Simulation summary

We ran HSE06 ΔSCF on r²SCAN+rVV10 geometries on an F atom (in F3Si; bonded to Si; one of 2 alike) of reacted SiF4 (split into F3Si (on Hf and O) and F (on Hf)) on surface-fluorinated monoclinic HfO2(001) bearing 7.6 bridging fluorine atoms per square nanometer (adsorbate coverage of 0.95 per nm²) (remark: not checked against measurements; one of several forms of this termination; the surface is metastable, as it has a lower form; other products may be lower) and found that its F 1s binding energy shift relative to F bonded to Si in gas-phase SiF4 is -1.29 eV.
When an F atom (in a molecule with no bond to the surface; bonded to C; one of 6 alike) of intact adsorbed hexafluoroacetylacetone (enol) on a-SiO2 with CH3 bonded to surface Si at 4.1 groups/nm² (adsorbate coverage of 0.69 per nm²) is calculated with HSE06 ΔSCF on r²SCAN+rVV10 geometries (remark: not checked against measurements; one small patch, and a learned potential made the glass; at best metastable, as a reacted form is lower), the F 1s binding energy shift with respect to F bonded to C in Hhfac vapor, average of 6 like atoms is -1.11 eV.
We ran r²SCAN ΔSCF on F_O-Ge_La in A-lanthanum(III) oxide (charge +2, on the O site with 6 La at 2.73 Å, atom: F with 5 La at 2.54 to 2.88 Å and 6 O at 2.94 to 3.22 Å, part of the defect) (remark: such values missed their lab check, which had only other elements) and found that its F 1s core-level binding energy shift relative to substitutional F on the O site in charge state +1 is -0.29 eV, its F 1s BE shift due to initial-state effects, relative to the F-on-O defect at q = +1 is -0.33 eV and its final-state component of the F 1s CLS (vs. F_O with q = +1) is 0.04 eV.